Computed values

Crystal, Space group, System, Method, Remark, Surface energy [J/m²]
monoclinic CsRb2GaOS2, P21/c, (001) surface plane, DFT (r2SCAN), -, 0.3
Lu2Al3C3N, P63/mmc, (20-21) surface, DFT (r2SCAN), perhaps lowered by a distortion, 2.1
TlSn2Br5, I4/mcm, (001) surface, DFT (r2SCAN), may be polar, 0.3
InAl2Sb3, Amm2, (010) surface, r²SCAN+rVV10, -, 0.6
trigonal Rb3Au3Zn4, P-3m1, (10-12) surface plane, DFT (LDA), -, 0.6
monoclinic La3Cu3BiSb3, C2, (10-1) surface plane, DFT (r2SCAN), may be polar, 1.0
monoclinic RuAsTe, P21/c, (100) surface plane, r²SCAN+rVV10, -, 0.9
TiNiSi-type MnCoGe, -, (210) surface plane, DFT (r2SCAN), -, 1.6
Ni3PdO8, R-3m, "(10-11) surface, no spin", DFT (r2SCAN), may be polar, 1.9
orthorhombic SnBiPS, Pmn21, (010) surface plane, r²SCAN+rVV10, -, 0.3
Cs6SBr, C2/m, (010) surface, r²SCAN+rVV10, -, 0.1
ZnSiSe3, I-42d, (103) surface, r²SCAN+rVV10, -, 0.5
rhombohedral RbZn2InO4, R-3m, (11-20) surface plane, DFT (r2SCAN), -, 0.8
monoclinic P4S6 (tetraphosphorus hexasulfide), P21/c, (110) surface plane, r²SCAN+rVV10, -, 0.1
tetragonal Ca8GeSb, P4mm, (101) surface plane, r²SCAN+rVV10, -, 0.6
monoclinic MgAl3GeN5, P21, (10-3) surface plane, DFT (r2SCAN), -, 2.1
tetragonal K4Zn2Sn12Ge9, P42/mmc, (210) surface plane, DFT (r2SCAN), may be polar, 0.7
rhombohedral CaBiF6, R-3, (0001) surface plane, DFT (r2SCAN), perhaps lowered by a distortion, 0.2
orthorhombic NaCoPtO4, Pnma, "(100) surface plane, non-spin-polarized", DFT (r2SCAN), -, 0.7
InCTe, P-6m2, (0001) surface, r²SCAN+rVV10, -, 0.1
Bi2O3, P-421c, (001) surface, r²SCAN+rVV10, -, 0.6
rhombohedral Rb4Hf4Ge3O16, R3m, (01-12) surface plane, DFT (r2SCAN), perhaps lowered by a distortion, 0.8
ThSi2-type BaGe2, I41/amd, (213) surface, DFT (r2SCAN), -, 0.6
PbYBiZrO6, P4bm, (103) surface, r²SCAN+rVV10, perhaps lowered by a distortion, 0.9
CuAlGeSiAs4, I-4, (101) surface, DFT (r2SCAN), may be polar, 0.9
K2MgS2, Ibam, (130) surface, DFT (r2SCAN), -, 0.3
CdGa2O4, R3m, (11-26) surface, DFT-PBEsol, may be polar, 0.8
orthorhombic LaBiO2S, Cmcm, (130) surface plane, DFT (r2SCAN), -, 0.7
triclinic Cs2TiMo3O12, P1, (1-10) surface plane, DFT (r2SCAN), may be polar, 0.3
cubic LiAgTe, F-43m, (211) surface plane, r²SCAN+rVV10, -, 0.5
alpha-CF4, C2/c, (31-1) surface, r²SCAN+rVV10, -, 0.1
Bi12GeO20, I-4, (001) surface, DFT (r2SCAN), -, 0.5